DFT results

tetragonal SrAg2Si2 (space group No. 139) was studied in r2SCAN + Boltzmann transport (remark: this method missed its lab check), where its phonon-limited resistivity at 295 K (along a) equals 11.9 μΩ cm, its phonon-limited resistivity at 295 K (along c) equals 7.55 μΩ cm and its phonon-limited resistivity at 295 K (averaged over directions) equals 9.99 μΩ cm.
the gas-phase dissociative ionization e⁻ + HfEtCl → HfEt + Cl⁺ + 2 e⁻ was studied in PBE0-D3(BJ)//ωB97X-D3(BJ) (remark: not checked against measurements; the spin-orbit correction may lower a closed shell slightly too much), where its thermochemical threshold energy at 0 K equals 18.17 eV.